Q: What does PBEsol with spin–orbit coupling give for Bi2InTe4 (R-3m, No. 166)?
A: The plasma frequency is 3.6 eV, the rms Fermi velocity is 0.47 ×10⁶ m/s, the ω_log is 7.3 meV, the λ-weighted rms phonon frequency √⟨ω²⟩ is 8.7 meV, the Eliashberg function moment 2∫ω α²F(ω) dω is 95 meV² and the energy below which phonons contribute 50% of the EPC constant λ is 8.7 meV.

Q: What does DFT-r2SCAN give for PrCuIn (P-62m, No. 189)?
A: The ωp (E ∥ a) is 2.3 eV and the ωp (E ∥ c) is 3.7 eV.

Q: What does DFT-r2SCAN give for Hf (P6_3/mmc, No. 194)?
A: The plasma frequency is 4.4 eV, the rms Fermi velocity is 0.39 ×10⁶ m/s, the ω_log is 10 meV, the λ-weighted rms phonon frequency √⟨ω²⟩ is 11 meV, the Eliashberg function moment 2∫ω α²F(ω) dω is 100 meV² and the energy below which phonons contribute 50% of the EPC constant λ is 12 meV.

Q: What does DFT-r2SCAN give for fluorite-type PtSn2 (Fm-3m, No. 225)?
A: The plasma frequency is 5.9 eV, the rms Fermi velocity is 1.00 ×10⁶ m/s, the ω_log is 9.3 meV, the λ-weighted rms phonon frequency √⟨ω²⟩ is 12 meV, the Eliashberg function moment 2∫ω α²F(ω) dω is 45 meV² and the energy below which phonons contribute 50% of the EPC constant λ is 9.0 meV.

Task: estimate the DFT-r2SCAN result for V3GaC (Cmcm, No. 63).
Answer: plasma frequency 2.7 eV, rms Fermi velocity 0.25 ×10⁶ m/s, electronic density of states N(EF) for both spin directions 0.53 per eV per atom, λ 0.51, transport electron-phonon coupling constant 0.52 and λtr-weighted median phonon energy 25 meV

Q: What does PBEsol with spin–orbit coupling give for RuSn2 (I4/mcm, No. 140)?
A: The ωp (E ∥ a) is 5.7 eV and the ωp (E ∥ c) is 4.4 eV.

Task: estimate the DFT-r2SCAN result for BaAg2 (P6/mmm, No. 191).
Answer: ωp (E ∥ a) 4.4 eV and ωp (E ∥ c) 3.3 eV

Q: What does DFT-r2SCAN give for DyPd2Ge2 (I4/mmm, No. 139)?
A: The plasma frequency is 5.5 eV, the rms Fermi velocity is 0.69 ×10⁶ m/s, the electronic density of states N(EF) for both spin directions is 0.44 per eV per atom, the λ is 0.53, the transport electron-phonon coupling constant is 0.56 and the λtr-weighted median phonon energy is 9.5 meV.

Task: estimate the DFT-r2SCAN result for ThCr2Si2-type BaRh2As2 (I4/mmm).
Answer: plasma frequency 4.1 eV, rms Fermi velocity 0.47 ×10⁶ m/s, ω_log 13 meV, λ-weighted rms phonon frequency √⟨ω²⟩ 16 meV, Eliashberg function moment 2∫ω α²F(ω) dω 130 meV² and energy below which phonons contribute 50% of the EPC constant λ 14 meV

Task: estimate the DFT-r2SCAN result for KCu4Se3 (P4/mmm).
Answer: plasma frequency 2.3 eV, rms Fermi velocity 0.32 ×10⁶ m/s, ω_log 6.9 meV, λ-weighted rms phonon frequency √⟨ω²⟩ 10 meV, Eliashberg function moment 2∫ω α²F(ω) dω 35 meV² and energy below which phonons contribute 50% of the EPC constant λ 6.1 meV

Task: estimate the PBEsol with spin–orbit coupling result for MgPtZn2 (I4/mmm, No. 139).
Answer: plasma frequency 6.4 eV, rms Fermi velocity 1.00 ×10⁶ m/s, electronic density of states N(EF) for both spin directions 0.23 per eV per atom, λ 0.27, transport electron-phonon coupling constant 0.28 and λtr-weighted median phonon energy 10 meV

Task: estimate the PBEsol with spin–orbit coupling result for Hf2V3Ni (R-3m).
Answer: ωp (E ∥ a) 3.4 eV and ωp (E ∥ c) 2.4 eV

Task: estimate the DFT-r2SCAN result for Zr5AlSn3 (P63/mcm).
Answer: ωp (E ∥ a) 1.9 eV and ωp (E ∥ c) 4.0 eV

Q: What does PBEsol with spin–orbit coupling give for L10 PtZn (P4/mmm)?
A: The ωp (E ∥ a) is 6.4 eV and the ωp (E ∥ c) is 8.3 eV.

Q: What does DFT-PBEsol give for EuC6 (P6_3/mmc, No. 194)?
A: The plasma energy of the carriers of each spin is 3.2 eV, the N(EF) per spin is 0.13 per eV per atom, the electron–phonon coupling constant λ for each spin channel is 0.64 and the λtr (each spin) is 0.80.

Task: estimate the DFT-r2SCAN result for Sc2GaN (R-3m, No. 166).
Answer: plasma frequency 4.6 eV, rms Fermi velocity 0.50 ×10⁶ m/s, ω_log 15 meV, λ-weighted rms phonon frequency √⟨ω²⟩ 27 meV, Eliashberg function moment 2∫ω α²F(ω) dω 380 meV² and energy below which phonons contribute 50% of the EPC constant λ 11 meV

Task: estimate the DFT-r2SCAN result for ScZrSnC (P6_3mc, No. 186).
Answer: plasma frequency 3.6 eV, rms Fermi velocity 0.62 ×10⁶ m/s, ω_log 24 meV, λ-weighted rms phonon frequency √⟨ω²⟩ 36 meV, Eliashberg function moment 2∫ω α²F(ω) dω 250 meV² and energy below which phonons contribute 50% of the EPC constant λ 25 meV

Q: What does PBEsol with spin–orbit coupling give for Pt6CuGa (Fm-3m, No. 225)?
A: The plasma frequency is 4.1 eV, the rms Fermi velocity is 0.29 ×10⁶ m/s, the electronic density of states N(EF) for both spin directions is 1.14 per eV per atom, the λ is 0.62, the transport electron-phonon coupling constant is 0.63 and the λtr-weighted median phonon energy is 12 meV.

Q: What does PBEsol with spin–orbit coupling give for tetragonal WSi2?
A: The plasma frequency is 2.7 eV, the rms Fermi velocity is 0.71 ×10⁶ m/s, the electronic density of states N(EF) for both spin directions is 0.07 per eV per atom, the λ is 0.08, the transport electron-phonon coupling constant is 0.08 and the λtr-weighted median phonon energy is 24 meV.
When WSi2 (I4/mmm) is measured, the plasma energy is 1.7 eV (in the basal plane, optical).

Q: What does PBEsol with spin–orbit coupling give for ZrPtAl (P-62m, No. 189)?
A: The ωp (E ∥ a) is 1.9 eV and the ωp (E ∥ c) is 4.1 eV.

Q: What does DFT-r2SCAN give for L12 Ni3Sn?
A: The plasma frequency is 1.7 eV, the rms Fermi velocity is 0.14 ×10⁶ m/s, the electronic density of states N(EF) for both spin directions is 0.70 per eV per atom, the λ is 0.11, the transport electron-phonon coupling constant is 0.13 and the λtr-weighted median phonon energy is 17 meV.

Task: estimate the DFT-r2SCAN result for NbAs (P-6m2).
Answer: ωp (E ∥ a) 1.7 eV and ωp (E ∥ c) 2.4 eV

Task: estimate the DFT-r2SCAN result for LaCoNiAs2 (P4/nmm, No. 129).
Answer: plasma frequency 3.9 eV, rms Fermi velocity 0.44 ×10⁶ m/s, ω_log 13 meV, λ-weighted rms phonon frequency √⟨ω²⟩ 16 meV, Eliashberg function moment 2∫ω α²F(ω) dω 120 meV² and energy below which phonons contribute 50% of the EPC constant λ 11 meV

Q: What does DFT-r2SCAN give for La3As2Te (P-3m1)?
A: The plasma frequency is 3.0 eV, the rms Fermi velocity is 0.62 ×10⁶ m/s, the electronic density of states N(EF) for both spin directions is 0.28 per eV per atom, the λ is 0.16, the transport electron-phonon coupling constant is 0.20 and the λtr-weighted median phonon energy is 15 meV.